rev-vdW-DF2 predicts that the decomposition of adsorbed SiH3N(C(CH3)(NCH3))(CH3) to adsorbed N,N'-dimethylacetamidinate and adsorbed SiH3 over Ru(10-15) (Me-amd: N,N'-dimethylacetamidinate) (remark: not checked against measurements) has a ΔEr (each adsorbed species calculated separately) of -0.08 eV.

RPBE//rev-vdW-DF2 gives the reaction WO* → W* + O* on Si-terminated tetragonal WSi2(112) (remark: this method puts whole depositions too far uphill; the surface itself rearranges) a ΔEr (each adsorbed species calculated separately) of 1.21 eV.

r²SCAN+rVV10//rev-vdW-DF2 gives dissociation of adsorbed NHNH into 2 adsorbed NH on Mo(111) (remark: not checked against measurements) a ΔEr (each adsorbed species calculated separately) of -2.15 eV.

optB88-vdW//rev-vdW-DF2 predicts that COH* dissociation into OH* and C* on the Ru/Si-terminated (110) surface of CsCl-type RuSi (remark: not checked against measurements) has a ΔEr (each adsorbed species calculated separately) of -0.42 eV.

optB88-vdW//rev-vdW-DF2 gives the reaction Rh(cod)* → Rh(cyclo[CH2CH2CHCHCH2CHCHCH])* + H* on Rh(111) (cod: 1,5-cyclooctadiene) (remark: this method puts whole depositions too far uphill) a ΔEr (each adsorbed species calculated separately) of 0.18 eV.

rev-vdW-DF2 predicts that the reaction BOCH(CH2N(CH3)2)(CH3)* → dmap* + B* on Ni(111) (dmap: 1-dimethylamino-2-propoxide) (remark: not checked against measurements) has a ΔEr (each adsorbed species calculated separately) of 1.35 eV.

rev-vdW-DF2//r²SCAN+rVV10 gives the reaction [C2H3O2]* + Ru(tmm)(CO)3 → [C2H3O2]Ru(tmm)(CO)2* + CO (Ru(tmm)(CO)3 = tricarbonyl(trimethylenemethane)ruthenium) at a full inhibitor layer of acetic acid (bound by AcOH + OH* → C2H3O2* + H2O; 6.7 per nm²) on OH-terminated amorphous HfO2 (6.7 OH nm⁻²) (1.19 nm² cell) (remark: not checked against measurements; one patch of a glass that a learned potential made) a reaction energy to the adsorbed products, relative to the separated reactants of 0.65 eV and a ΔE_rxn (separated reactants → separated products) of 0.86 eV.

ωB97M-V//r²SCAN+rVV10 gives the reaction O-H* + MoO2Cl2 → O-MoO2Cl* + HCl at a full inhibitor layer of butylphosphonic acid (bound by BuPO3H2 + OH* → PC4H10O3* + H2O; 0.7 per nm²) on methylated amorphous SiO2 (a model of SiOCH), with 2.8 Si-CH3 and 1.4 OH per nm² (1.45 nm² cell) (remark: not checked against measurements; one patch of a glass that a learned potential made; the separated products may be too high; the slab may have a lower form) a ΔE_rxn (separated reactants → separated products) of 0.42 eV.

optB88-vdW//rev-vdW-DF2 predicts that the reaction SiHBr2* → SiBr2* + H* on Si-terminated hexagonal MoSi2(10-11) (remark: not checked against measurements; the surface itself rearranges) has a ΔEr (each adsorbed species calculated separately) of -0.70 eV.

r²SCAN+rVV10 gives the reaction SiPh(OMe)3 → SiPh(OMe)2* + OMe* (SiPh(OMe)3 = trimethoxy(phenyl)silane) on W (110), bare (1.13 nm² cell) (remark: not checked against measurements) a reaction energy to the adsorbed products relative to the separated reactants (annealed surface) of -4.97 eV.

r²SCAN+rVV10 gives the etch step *IrBr + *Br → IrBr2(g) (the Ir is an adatom, and takes Br from the terrace) on Ir(111) + 3.9 Br nm⁻² (terrace) (1.02 nm² cell) (remark: not checked against measurements; the open-shell product is less sure) a reaction energy to the separated products of 4.61 eV and a product desorption energy of 4.71 eV.

optB88-vdW//rev-vdW-DF2 gives cyclo[CCHCHCHCH]* → cyclo[CCCHCHCH]* + H* on the Si-terminated (10-12) surface of TaSi2 (remark: not checked against measurements; the surface itself rearranges) a ΔEr (each adsorbed species calculated separately) of -0.18 eV.

optB88-vdW//rev-vdW-DF2 gives the reaction OCH(O)NCHO* → OCHNCHO* + O* on Cu(111) (remark: not checked against measurements) a ΔEr (each adsorbed species calculated separately) of -0.53 eV.

r²SCAN+rVV10 gives the reaction H* + H* → H2(g) (recombinative desorption) with one atom from each of two neighbouring top atoms that aren't dimerised (SiH-H and SiH-H) on H-covered Si(001)-2×1, strained by −3.0% in its plane (2.22 nm² cell) (remark: not checked against measurements) a reaction energy to the separated products of 0.13 eV, a reaction energy, final state = products on the surface before desorption of 0.10 eV and a desorption energy of the gaseous product of 0.03 eV.

rev-vdW-DF2 gives Al(C2H5)2* → Al(C2H5)* + C2H5* on Al-terminated Al3Ti(110) (remark: this method puts whole depositions too far uphill) a ΔEr (each adsorbed species calculated separately) of 0.03 eV.

r²SCAN+rVV10 gives the reaction Nb-O + H2O → Nb-OH + H-O of one molecule with one Nb-O bond in amorphous Nb2O5 (at one 1.86 Å bond picked for a low transition state and for a low product, with the attacked Nb bonded to 5 O, and the leaving O to 2 Nb at an angle of 110° to the bond) (remark: this method missed its lab check on reaction energies; a learned potential made the glass; other bonds change too; the search is unsure in glasses with a metal; the attacked bond doesn't fully break; counted from a lower form of the glass) a reaction energy relative to the gas-phase molecule and the pristine glass (negative = exothermic) of -1.40 eV.

rev-vdW-DF2//r²SCAN+rVV10 gives the reaction [C4H9S]* + WF6 → F* + [C4H9S]WF5 at a full inhibitor layer of butanethiol (bound by BuSH → C4H9S* + ½ H2; 5.6 per nm²), less one molecule per cell, on bare (100) face of TiN (1.78 nm² cell) (remark: not checked against measurements; other bonds change too; the reference layer relaxed to a lower form) a ΔE_rxn (separated reactants → separated products) of 0.44 eV.

ωB97M-V//r²SCAN+rVV10 gives the reaction O-[C5H13O2Si]* + HfCl4 → O-HfCl3* + [C5H13O2Si]Cl* at a full inhibitor layer of trimethoxy(propyl)silane (bound by Si(nPr)(OMe)3 + H* → SiC5H13O2* + CH4O; 2.0 per nm²), less one molecule per cell, on OH-terminated amorphous TiO2 (4.1 OH nm⁻²) (1.46 nm² cell) (remark: not checked against measurements; one patch of a glass that a learned potential made; other bonds change too) a reaction energy to the adsorbed products, relative to the separated reactants of -0.63 eV.

r²SCAN+rVV10 predicts that the ligand transfer F* + Hacac → acac* + HF, which hands acac to a top Zr atom (originally bonded to 5 F and 3 O) on m-ZrO2(-111) fluorinated to 18.0 F per nm² (1.33 nm² cell) (remark: not checked against measurements; other bonds change too; the starting site has a lower form; the surface is metastable, as it has a lower form) has a ΔE_rxn (separated reactants → separated products) of -0.17 eV, an E(adsorbed products) − E(separated reactants) of -0.97 eV and a product desorption energy of 0.80 eV.

r²SCAN+rVV10//rev-vdW-DF2 predicts that the reaction Nb(Cp)* + H* → Nb* + CpH* on Si-terminated NbSi2(10-12) (remark: this method puts whole depositions too far uphill; the surface itself rearranges) has a ΔEr (each adsorbed species calculated separately) of 1.94 eV.

HSE06-D3(BJ)//r²SCAN+rVV10 gives the reaction O-H* + Ru(PhEt)(Et-chd) → O-Ru(Et-chd)(PhEt·H)* (Ru(PhEt)(Et-chd) = (1-ethyl-1,4-cyclohexadiene)(ethylbenzene)ruthenium) on OH- and NH-terminated β-Si3N4(0001) (6.0 OH/nm², 6.0 NH/nm²) (1.50 nm² cell) (remark: not checked against measurements; the slab has a lower form) a reaction energy to the adsorbed products, relative to the separated reactants of -0.14 eV.

rev-vdW-DF2//r²SCAN+rVV10 predicts that the ligand transfer F* + CCl4 → Cl* + CFCl3, which hands Cl to a top Al atom (originally bonded to 3 O and 3 F) on F-terminated α-Al2O3(0001) (15.3 F/nm²) (1.37 nm² cell) (remark: not checked against measurements; a surface atom is also pulled from its site) has an E(adsorbed products) − E(separated reactants) of 2.05 eV.

optB88-vdW//rev-vdW-DF2 gives the reaction H2* → 2 H* on Al/Ni-terminated NiAl(110) precovered with 7.5 Cl per nm² (0.94 nm² cell) (remark: not checked against measurements) a ΔEr (each adsorbed species calculated separately) of -0.49 eV.

rev-vdW-DF2 gives the reaction SiC* → C* + Si* on Si-terminated CoSi2(111) (remark: not checked against measurements; the surface itself rearranges) a ΔEr (each adsorbed species calculated separately) of 0.48 eV.

optB88-vdW//rev-vdW-DF2 gives the reaction Ti(N(CH3)2)2Cl2* + SiH3* → Ti(N(CH3)2)2Cl* + SiH3Cl* on Si-terminated C54-TiSi2(111) (remark: this method puts whole depositions too far uphill; a pose with a barely broken bond is lower) a ΔEr (each adsorbed species calculated separately) of 0.81 eV.